Relaxed structures from a DFT study of Zr on Pt's site at the 1/2⟨110⟩ 60° dislocation in Pt (Fm-3m)

They can include metastable forms and reference structures, such as a clean host or a free molecule. Learned potentials proposed many of the starting structures, and made any amorphous part.

The defect in the dipole's cell (Pt629Zr), relaxed in PBEsol with the first 426 atoms held:
630
Lattice="42.2779 0 -0.6929 1.1936 27.1104 0.6847 0 0 8.3149" pbc="T T T"
Pt 24.826 0.915 -0.37
Pt 19.886 1.14 -0.294
Pt 26.504 3.087 -0.287
Pt 14.929 1.365 -0.198
Pt 28.166 5.28 -0.194
Pt 23.306 5.441 -0.23
Pt 25.012 7.633 -0.173
Pt 39.349 7.726 -0.17
Pt 31.406 2.979 -0.138
Pt 41.211 3.319 -0.053
Pt 33.006 5.25 -0.098
Pt 37.839 5.403 -0.083
Pt 29.799 7.508 -0.136
Pt 34.577 7.553 -0.115
Pt 26.667 9.852 -0.117
Pt 36.293 3.096 -0.031
Pt 23.578 12.271 -0.046
Pt 20.491 14.74 0.061
Pt 22.11 16.962 0.119
Pt 6.497 8.136 0.16
Pt 23.827 19.183 0.162
Pt 19.104 19.406 0.208
Pt 20.867 21.591 0.25
Pt 3.283 10.302 0.276
Pt 22.611 23.738 0.27
Pt 24.325 25.874 0.278
Pt 1.832 7.935 0.397
Pt 19.376 26.111 0.375
Pt 3.902 3.552 0.641
Pt 0.425 5.613 0.55
Pt 2.385 1.282 0.67
Pt 5.384 5.79 0.67
Pt 7.409 1.505 0.841
Pt 27.291 0.828 1.023
Pt 22.359 1.022 1.047
Pt 17.409 1.259 1.143
Pt 24.053 3.176 1.091
Pt 12.444 1.446 1.191
Pt 28.954 3.017 1.151
Pt 19.124 3.394 1.151
Pt 9.064 3.68 1.159
Pt 30.59 5.237 1.244
Pt 25.738 5.352 1.16
Pt 20.866 5.542 1.173
Pt 15.929 5.752 1.247
Pt 27.405 7.556 1.227
Pt 22.625 7.728 1.214
Pt 41.734 7.829 1.162
Pt 14.135 3.605 1.255
Pt 35.419 5.313 1.308
Pt 40.266 5.507 1.277
Pt 10.762 5.854 1.346
Pt 32.19 7.507 1.269
Pt 36.963 7.631 1.253
Pt 17.899 7.949 1.26
Pt 13.284 8.148 1.343
Pt 29.034 9.793 1.27
Pt 24.306 9.941 1.27
Pt 19.616 10.17 1.302
Pt 25.925 12.167 1.324
Pt 42.171 1.156 1.377
Pt 38.747 3.204 1.353
Pt 8.763 8.133 1.436
Pt 14.958 10.408 1.369
Pt 21.236 12.392 1.36
Pt 16.558 12.638 1.411
Pt 22.828 14.614 1.423
Pt 2.049 26.11 1.411
Pt 7.009 26.345 1.436
Pt 10.299 10.499 1.458
Pt 11.866 12.784 1.473
Pt 18.149 14.861 1.467
Pt 13.451 15.044 1.499
Pt 8.742 15.061 1.545
Pt 19.773 17.083 1.526
Pt 15.062 17.283 1.539
Pt 10.327 17.362 1.539
Pt 7.154 19.589 1.536
Pt 3.893 21.74 1.505
Pt 8.726 21.892 1.52
Pt 5.439 24.047 1.453
Pt 5.625 10.413 1.583
Pt 7.17 12.741 1.56
Pt 4.032 14.919 1.631
Pt 5.595 17.263 1.58
Pt 21.477 19.298 1.577
Pt 16.719 19.502 1.596
Pt 11.931 19.631 1.558
Pt 23.322 21.483 1.603
Pt 13.566 21.857 1.617
Pt 25.098 23.625 1.606
Pt 10.327 24.161 1.561
Pt 4.186 8.041 1.68
Pt 0.937 10.184 1.742
Pt 2.468 12.557 1.679
Pt 18.426 21.693 1.653
Pt 20.14 23.853 1.695
Pt 15.229 24.049 1.711
Pt 21.849 25.993 1.715
Pt 11.971 26.372 1.709
Pt 16.908 26.219 1.792
Pt 2.878 5.714 1.933
Pt 1.406 3.435 2.005
Pt 4.893 1.414 2.082
Pt 6.46 3.672 2.175
Pt 24.826 0.915 2.402
Pt 19.886 1.14 2.478
Pt 9.943 1.492 2.474
Pt 26.504 3.087 2.484
Pt 21.594 3.28 2.498
Pt 23.306 5.441 2.541
Pt 14.929 1.365 2.573
Pt 31.406 2.979 2.634
Pt 16.637 3.508 2.587
Pt 28.166 5.28 2.577
Pt 18.411 5.65 2.59
Pt 8.079 5.824 2.644
Pt 29.799 7.508 2.636
Pt 25.012 7.633 2.599
Pt 39.349 7.726 2.602
Pt 20.252 7.835 2.617
Pt 36.293 3.096 2.741
Pt 41.211 3.319 2.719
Pt 11.615 3.668 2.662
Pt 33.006 5.25 2.674
Pt 37.839 5.403 2.688
Pt 13.394 5.828 2.683
Pt 34.577 7.553 2.657
Pt 15.576 8.061 2.684
Pt 26.667 9.852 2.654
Pt 21.955 10.049 2.667
Pt 17.285 10.295 2.717
Pt 23.578 12.271 2.726
Pt 11.017 8.177 2.773
Pt 12.629 10.482 2.798
Pt 18.898 12.518 2.77
Pt 14.214 12.732 2.826
Pt 20.491 14.74 2.833
Pt 2.986 23.939 2.84
Pt 4.534 26.236 2.789
Pt 6.497 8.136 2.932
Pt 7.97 10.47 2.898
Pt 9.519 12.784 2.899
Pt 15.803 14.967 2.87
Pt 11.096 15.078 2.904
Pt 22.11 16.962 2.891
Pt 17.423 17.193 2.923
Pt 7.96 17.331 2.938
Pt 12.695 17.344 2.923
Pt 23.827 19.183 2.934
Pt 4.767 19.512 2.939
Pt 9.541 19.634 2.925
Pt 6.312 21.83 2.886
Pt 11.142 21.902 2.95
Pt 7.883 24.131 2.87
Pt 9.486 26.403 2.935
Pt 3.283 10.302 3.048
Pt 4.817 12.664 3.001
Pt 6.387 15.004 2.968
Pt 19.104 19.406 2.98
Pt 14.325 19.58 2.967
Pt 20.867 21.591 3.021
Pt 15.994 21.783 3.035
Pt 22.611 23.738 3.042
Pt 12.779 24.121 3.044
Pt 24.325 25.874 3.05
Pt 17.681 23.958 3.103
Pt 19.376 26.111 3.147
Pt 1.832 7.935 3.169
Pt 14.443 26.308 3.173
Pt 0.425 5.613 3.322
Pt 2.385 1.282 3.441
Pt 3.902 3.552 3.412
Pt 5.385 5.79 3.442
Pt 7.409 1.505 3.613
Pt 27.291 0.828 3.794
Pt 22.359 1.022 3.818
Pt 17.409 1.259 3.915
Pt 28.954 3.017 3.923
Pt 24.053 3.176 3.863
Pt 19.124 3.394 3.923
Pt 9.064 3.68 3.931
Pt 25.738 5.352 3.931
Pt 20.866 5.543 3.944
Pt 41.734 7.829 3.933
Pt 12.444 1.446 3.963
Pt 14.135 3.605 4.027
Pt 30.59 5.237 4.016
Pt 40.266 5.507 4.048
Pt 15.929 5.752 4.018
Pt 32.19 7.507 4.04
Pt 27.405 7.556 3.998
Pt 36.963 7.631 4.025
Pt 22.625 7.728 3.986
Pt 17.9 7.949 4.032
Pt 29.034 9.793 4.042
Pt 24.306 9.941 4.042
Pt 42.171 1.156 4.149
Pt 38.747 3.204 4.125
Pt 35.419 5.313 4.079
Pt 10.763 5.854 4.118
Pt 13.284 8.148 4.114
Pt 19.616 10.17 4.074
Pt 14.958 10.408 4.14
Pt 25.925 12.167 4.095
Pt 21.236 12.392 4.132
Pt 8.763 8.133 4.208
Pt 10.299 10.499 4.23
Pt 16.558 12.638 4.183
Pt 11.866 12.784 4.245
Pt 22.828 14.614 4.195
Pt 18.149 14.861 4.239
Pt 5.439 24.047 4.225
Pt 2.049 26.11 4.182
Pt 7.009 26.345 4.208
Pt 7.17 12.741 4.331
Pt 13.451 15.044 4.271
Pt 8.742 15.061 4.316
Pt 19.773 17.083 4.298
Pt 15.062 17.283 4.311
Pt 10.327 17.362 4.311
Pt 21.477 19.298 4.349
Pt 7.153 19.589 4.308
Pt 11.931 19.631 4.33
Pt 3.893 21.74 4.277
Pt 8.726 21.892 4.292
Pt 10.327 24.161 4.332
Pt 5.625 10.413 4.355
Pt 2.468 12.557 4.45
Pt 4.032 14.919 4.403
Pt 5.595 17.263 4.352
Pt 16.719 19.502 4.367
Pt 23.322 21.483 4.375
Pt 18.426 21.693 4.425
Pt 13.566 21.857 4.389
Pt 25.097 23.625 4.377
Pt 4.186 8.041 4.452
Pt 0.937 10.184 4.514
Pt 20.14 23.853 4.467
Pt 15.229 24.049 4.482
Pt 21.849 25.992 4.487
Pt 11.971 26.372 4.48
Pt 16.908 26.219 4.564
Pt 2.878 5.714 4.705
Pt 1.406 3.435 4.777
Pt 4.894 1.414 4.854
Pt 6.46 3.672 4.947
Pt 24.826 0.915 5.174
Pt 19.886 1.14 5.25
Pt 9.943 1.492 5.246
Pt 14.929 1.365 5.345
Pt 26.504 3.087 5.256
Pt 21.594 3.28 5.27
Pt 28.166 5.28 5.349
Pt 23.306 5.441 5.313
Pt 31.406 2.979 5.406
Pt 16.638 3.508 5.359
Pt 11.615 3.668 5.433
Pt 33.006 5.25 5.445
Pt 18.412 5.65 5.362
Pt 8.079 5.824 5.416
Pt 29.799 7.508 5.408
Pt 25.012 7.633 5.37
Pt 34.577 7.553 5.428
Pt 39.349 7.726 5.373
Pt 20.252 7.835 5.389
Pt 26.667 9.852 5.426
Pt 21.955 10.049 5.439
Pt 36.293 3.096 5.513
Pt 41.211 3.319 5.491
Pt 37.839 5.403 5.46
Pt 13.394 5.828 5.455
Pt 15.576 8.061 5.456
Pt 11.017 8.177 5.545
Pt 17.285 10.295 5.489
Pt 23.578 12.271 5.498
Pt 18.898 12.518 5.542
Pt 12.629 10.482 5.569
Pt 14.214 12.732 5.597
Pt 20.491 14.74 5.604
Pt 15.803 14.967 5.641
Pt 2.986 23.939 5.612
Pt 7.883 24.131 5.642
Pt 4.534 26.236 5.56
Pt 6.497 8.136 5.703
Pt 7.97 10.47 5.67
Pt 9.519 12.784 5.67
Pt 6.387 15.004 5.739
Pt 11.096 15.078 5.675
Pt 22.11 16.962 5.663
Pt 17.423 17.193 5.695
Pt 7.96 17.331 5.71
Pt 12.695 17.344 5.695
Pt 23.827 19.183 5.705
Pt 4.767 19.512 5.711
Pt 9.541 19.634 5.697
Pt 14.325 19.58 5.739
Pt 6.312 21.83 5.658
Pt 11.142 21.902 5.722
Pt 9.486 26.403 5.706
Pt 3.283 10.302 5.819
Pt 4.817 12.664 5.772
Pt 19.104 19.406 5.751
Pt 20.867 21.591 5.793
Pt 15.994 21.783 5.807
Pt 22.61 23.738 5.813
Pt 12.779 24.121 5.815
Pt 24.325 25.874 5.822
Pt 1.832 7.935 5.94
Pt 17.68 23.958 5.875
Pt 19.376 26.111 5.919
Pt 14.443 26.308 5.944
Pt 0.425 5.613 6.093
Pt 2.385 1.282 6.213
Pt 3.902 3.552 6.184
Pt 5.385 5.79 6.213
Pt 7.409 1.505 6.384
Pt 27.291 0.828 6.566
Pt 22.359 1.022 6.59
Pt 24.053 3.176 6.634
Pt 17.409 1.259 6.687
Pt 12.444 1.446 6.735
Pt 28.954 3.017 6.695
Pt 19.124 3.394 6.695
Pt 9.064 3.68 6.702
Pt 25.738 5.352 6.703
Pt 20.866 5.543 6.716
Pt 41.734 7.829 6.705
Pt 14.135 3.605 6.798
Pt 30.59 5.237 6.788
Pt 40.266 5.507 6.82
Pt 15.929 5.752 6.79
Pt 32.19 7.507 6.812
Pt 27.405 7.556 6.77
Pt 36.963 7.631 6.797
Pt 22.625 7.728 6.758
Pt 17.9 7.949 6.803
Pt 29.034 9.793 6.814
Pt 24.306 9.941 6.814
Pt 19.616 10.17 6.846
Pt 42.171 1.156 6.921
Pt 38.747 3.204 6.897
Pt 35.419 5.313 6.851
Pt 10.762 5.854 6.889
Pt 13.284 8.148 6.886
Pt 14.958 10.408 6.912
Pt 25.925 12.167 6.867
Pt 21.236 12.392 6.904
Pt 8.763 8.133 6.98
Pt 10.299 10.499 7.002
Pt 16.558 12.638 6.954
Pt 11.866 12.784 7.017
Pt 22.828 14.614 6.966
Pt 18.149 14.861 7.011
Pt 13.451 15.044 7.042
Pt 3.893 21.74 7.048
Pt 5.439 24.047 6.996
Pt 2.049 26.11 6.954
Pt 7.009 26.345 6.979
Pt 5.625 10.413 7.126
Pt 7.17 12.741 7.103
Pt 8.742 15.061 7.088
Pt 19.773 17.083 7.07
Pt 5.595 17.263 7.123
Pt 15.062 17.283 7.083
Pt 10.327 17.362 7.083
Pt 21.477 19.298 7.12
Pt 16.719 19.502 7.139
Pt 7.153 19.589 7.08
Pt 11.931 19.631 7.101
Pt 23.322 21.483 7.147
Pt 8.726 21.892 7.063
Pt 25.097 23.625 7.149
Pt 10.327 24.161 7.104
Pt 4.186 8.041 7.224
Pt 2.468 12.557 7.222
Pt 4.032 14.919 7.174
Pt 18.426 21.693 7.196
Pt 13.566 21.857 7.16
Pt 20.14 23.853 7.239
Pt 0.937 10.184 7.286
Pt 15.229 24.049 7.254
Pt 21.849 25.992 7.259
Pt 16.908 26.219 7.336
Pt 11.971 26.372 7.252
Pt 1.406 3.435 7.549
Pt 2.878 5.714 7.477
Pt 4.893 1.414 7.625
Pt 6.46 3.672 7.718
Pt 9.943 1.492 8.018
Pt 21.594 3.28 8.042
Pt 16.637 3.508 8.131
Pt 18.411 5.65 8.134
Pt 11.615 3.668 8.205
Pt 8.079 5.824 8.187
Pt 13.393 5.828 8.227
Pt 20.252 7.835 8.16
Pt 15.576 8.061 8.227
Pt 21.955 10.049 8.211
Pt 11.017 8.177 8.317
Pt 17.285 10.295 8.261
Pt 12.629 10.482 8.341
Pt 18.898 12.518 8.314
Pt 4.533 26.236 8.332
Pt 7.97 10.47 8.442
Pt 14.214 12.732 8.369
Pt 9.519 12.784 8.442
Pt 15.803 14.967 8.413
Pt 11.096 15.078 8.447
Pt 6.312 21.83 8.429
Pt 2.986 23.939 8.384
Pt 7.883 24.131 8.414
Pt 4.817 12.664 8.544
Pt 6.387 15.004 8.511
Pt 17.423 17.193 8.467
Pt 7.96 17.331 8.482
Pt 12.695 17.344 8.467
Pt 4.767 19.512 8.483
Pt 9.541 19.634 8.468
Pt 14.325 19.58 8.511
Pt 11.142 21.902 8.493
Pt 9.485 26.403 8.478
Pt 15.994 21.783 8.578
Pt 17.68 23.958 8.647
Pt 12.779 24.121 8.587
Pt 14.443 26.308 8.716
Pt 29.755 0.777 -0.316
Pt 40.86 10.069 -0.259
Pt 42.398 12.438 -0.329
Pt 36.132 9.883 -0.155
Pt 37.694 12.222 -0.199
Pt 39.259 14.572 -0.236
Pt 34.73 0.79 -0.056
Pt 31.404 9.775 -0.114
Pt 28.278 12.091 -0.073
Pt 32.989 12.083 -0.113
Pt 34.563 14.431 -0.119
Pt 36.11 16.771 -0.124
Pt 39.679 1.025 0.016
Pt 29.866 14.346 -0.04
Pt 25.17 14.495 0.014
Pt 31.437 16.631 -0.012
Pt 32.972 18.983 0.036
Pt 26.77 16.724 0.063
Pt 28.439 18.982 0.104
Pt 30.91 21.267 0.129
Pt 25.803 21.381 0.184
Pt 27.598 23.532 0.192
Pt 32.637 23.484 0.213
Pt 29.286 25.694 0.241
Pt 36.155 21.359 0.258
Pt 34.293 25.676 0.416
Pt 37.788 23.552 0.71
Pt 39.338 25.839 0.75
Pt 42.791 23.825 0.786
Pt 41.305 21.528 0.872
Pt 40.047 12.316 1.127
Pt 41.609 14.69 1.077
Pt 39.963 19.195 1.074
Pt 32.239 0.765 1.182
Pt 38.497 9.961 1.186
Pt 35.34 12.143 1.237
Pt 36.913 14.456 1.225
Pt 38.462 16.81 1.186
Pt 33.854 3.011 1.311
Pt 33.769 9.814 1.259
Pt 30.636 12.059 1.296
Pt 32.218 14.358 1.311
Pt 33.77 16.682 1.33
Pt 35.28 19.035 1.325
Pt 37.201 0.897 1.401
Pt 27.516 14.4 1.374
Pt 29.099 16.646 1.413
Pt 24.439 16.836 1.479
Pt 30.685 18.947 1.48
Pt 26.145 19.069 1.522
Pt 28.344 21.307 1.54
Pt 33.584 21.305 1.499
Pt 2.395 19.42 1.596
Pt 30.117 23.477 1.561
Pt 26.804 25.771 1.634
Pt 0.881 17.064 1.697
Pt 35.198 23.524 1.729
Pt 31.778 25.671 1.67
Pt 36.832 25.71 2.044
Pt 41.828 25.978 2.13
Pt 38.814 21.406 2.211
Pt 40.3 23.683 2.187
Pt 42.397 12.436 2.443
Pt 42.321 19.312 2.354
Pt 29.754 0.78 2.456
Pt 40.859 10.068 2.513
Pt 39.262 14.563 2.536
Pt 40.811 16.94 2.476
Pt 36.13 9.875 2.619
Pt 37.698 12.193 2.578
Pt 37.58 19.072 2.604
Pt 34.732 0.793 2.716
Pt 31.403 9.779 2.657
Pt 28.28 12.092 2.698
Pt 32.989 12.085 2.659
Pt 29.867 14.349 2.732
Pt 34.564 14.411 2.657
Pt 36.11 16.737 2.657
Pt 39.677 1.023 2.787
Pt 25.169 14.494 2.785
Pt 31.433 16.633 2.76
Pt 26.766 16.719 2.835
Pt 32.99 18.996 2.791
Pt 28.415 18.982 2.881
Pt 30.972 21.28 2.892
Pt 1.47 21.645 2.921
Pt 3.235 17.172 3.016
Pt 25.812 21.382 2.954
Pt 36.158 21.368 3.007
Pt 27.601 23.532 2.963
Pt 32.65 23.481 2.972
Pt 29.286 25.696 3.012
Pt 1.68 14.81 3.083
Pt 34.289 25.691 3.186
Pt 37.776 23.541 3.487
Pt 39.33 25.832 3.522
Pt 41.315 21.524 3.64
Pt 42.792 23.825 3.558
Pt 41.609 14.691 3.848
Pt 39.946 19.196 3.812
Pt 40.048 12.317 3.901
Pt 32.24 0.764 3.957
Pt 33.769 9.814 4.032
Pt 38.497 9.962 3.964
Pt 35.341 12.145 4.012
Pt 36.914 14.468 3.983
Pt 38.459 16.822 3.957
Pt 33.853 3.011 4.083
Pt 30.636 12.06 4.069
Pt 27.516 14.401 4.146
Pt 32.219 14.362 4.085
Pt 33.769 16.694 4.099
Pt 35.267 19.067 4.135
Pt 37.201 0.896 4.173
Pt 29.099 16.647 4.187
Pt 30.69 18.947 4.205
Pt 24.44 16.836 4.252
Pt 26.146 19.07 4.296
Pt 28.343 21.308 4.312
Pt 33.583 21.312 4.287
Pt 30.117 23.478 4.329
Pt 2.394 19.419 4.371
Pt 31.775 25.676 4.436
Pt 26.803 25.771 4.405
Pt 0.881 17.064 4.472
Pt 35.172 23.535 4.497
Pt 36.831 25.707 4.816
Pt 41.832 25.982 4.9
Pt 38.855 21.41 4.982
Pt 40.314 23.691 4.956
Pt 42.296 19.313 5.126
Pt 29.756 0.777 5.229
Pt 42.398 12.438 5.215
Pt 40.807 16.95 5.245
Pt 40.86 10.069 5.285
Pt 39.26 14.575 5.306
Pt 31.404 9.776 5.427
Pt 36.132 9.883 5.392
Pt 32.989 12.085 5.43
Pt 37.693 12.224 5.351
Pt 34.564 14.433 5.43
Pt 36.102 16.786 5.435
Pt 37.588 19.091 5.368
Pt 34.731 0.79 5.487
Pt 28.277 12.091 5.468
Pt 29.866 14.347 5.503
Pt 31.438 16.634 5.533
Pt 39.678 1.025 5.559
Pt 25.17 14.495 5.557
Pt 26.77 16.724 5.607
Pt 32.972 18.994 5.567
Pt 28.44 18.985 5.653
Pt 30.909 21.268 5.658
Pt 25.803 21.382 5.725
Pt 36.202 21.406 5.735
Pt 1.47 21.641 5.694
Pt 27.598 23.533 5.734
Pt 32.633 23.49 5.734
Pt 3.235 17.172 5.788
Pt 29.286 25.695 5.784
Pt 1.68 14.81 5.856
Pt 34.294 25.679 5.966
Pt 37.805 23.556 6.263
Pt 42.794 23.824 6.33
Pt 39.338 25.84 6.293
Pt 41.311 21.526 6.418
Pt 41.608 14.694 6.62
Pt 39.928 19.203 6.599
Pt 32.24 0.761 6.728
Pt 38.496 9.969 6.732
Pt 40.048 12.322 6.671
Pt 38.466 16.826 6.724
Pt 33.769 9.815 6.802
Pt 30.63 12.049 6.839
Pt 35.339 12.157 6.782
Pt 36.908 14.502 6.759
Pt 37.2 0.896 6.945
Pt 33.853 3.01 6.855
Pt 32.21 14.343 6.854
Pt 27.516 14.401 6.917
Pt 33.774 16.717 6.873
Zr 35.279 19.153 6.895
Pt 29.103 16.647 6.957
Pt 24.442 16.837 7.023
Pt 30.713 18.943 6.999
Pt 26.148 19.07 7.067
Pt 2.39 19.419 7.141
Pt 28.32 21.306 7.084
Pt 33.438 21.305 7.05
Pt 30.113 23.474 7.102
Pt 0.879 17.066 7.242
Pt 31.777 25.667 7.212
Pt 26.803 25.77 7.177
Pt 35.183 23.499 7.271
Pt 36.827 25.705 7.586
Pt 40.308 23.687 7.731
Pt 41.832 25.98 7.673
Pt 38.811 21.41 7.758
Pt 42.297 19.315 7.894
Pt 40.808 16.948 8.019
Pt 37.608 19.062 8.15
Pt 1.467 21.642 8.465
Pt 1.679 14.811 8.627
Pt 3.235 17.172 8.559
